DFT results

With DFT (r2SCAN), we obtain for ordered MgS0.5Se0.5 in R3m, rhombohedral (remark: doubtful: it includes the strain energy of another functional's geometry) a formation energy of -1.55 eV per atom. Calculations on KAg2PS4 in I-42m (+1% biaxial strain in the (100) plane) with DFT (PBEsol) yield an electron band mass of 0.23 m_e. With hybrid DFT (HSE06), we obtain for Mn2SSe in C2/m (+1.6% uniaxial strain along [001], other dimensions held) a maximum site-projected spin moment of 4.400 Bohr magnetons. With MS2, we obtain for La3Tl in Pm-3m, cubic ((001) biaxial strain, ε = -2.4%) a density of states N(E) averaged over approximately E_F ± 0.2 eV of 1.300 states/eV per atom and an average band velocity magnitude at E_F of 2.803 10⁵ m/s. With revTPSS, we obtain for Ni7Al2Sn2 in P-6m2, hexagonal a density of states N(E) averaged over approximately E_F ± 0.4 eV of 0.594 states/eV per atom. With DFT (PBE), we obtain for MgCdZn2O4 in Amm2, orthorhombic ((001) biaxial strain, ε = +2.4%) a lattice parameter along the a axis of 3.435 Å, a lattice parameter b of 8.186 Å, a c of 8.177 Å, a calculated density of 4.788 g/cm^3, an average nearest-neighbor distance of 2.030 Å and a shortest bond length from O to its first coordination sphere of 2.003 Å. With MACE-MPA-0+D3(BJ) (machine-learned potential), we obtain for Sr3ZrTi2O9 in Cmmm, orthorhombic ((001) biaxial strain, ε = -0.75%) a strain energy of 1.715 meV per atom and an avg. in-plane stress (+ = tension) of -2.899 GPa. Calculations on Sb2CoFeO6 in R3, rhombohedral with DFT (PBEsol) (remark: doubtful) yield a total magnetic moment per atom of 0.50 μB per atom.